crystal; case; method; remark; absolute IR intensity A per cell (E-field perpendicular to the surface) [km/mol]
hydroxylated α-cristobalite SiO2(101) (single silanols, 4.9 OH/nm²); "band of the Si-O stretch of OH bonded to Si (mixed with the bend of OH bonded to Si; motion of the slab's own bonds; 5 modes per cell) at the reacting site before the step O-H* + Ir(EtCp)(cod) → O-Ir(cod)* + EtCpH (cod = 1,5-cyclooctadiene), A_cell = 1.6 nm²"; GGA-PBEsol; not checked against measurements; 300